When the point defect S$_{\mathrm{O}}$ in baddeleyite (ZrO$_{2}$) (on the 4e site with 3 Zr + 1 O neighbours at a mean 2.21 Å) is calculated with hybrid DFT (HSE06), the displacement of S from the lattice site in charge state +4 is 2.00 angstrom.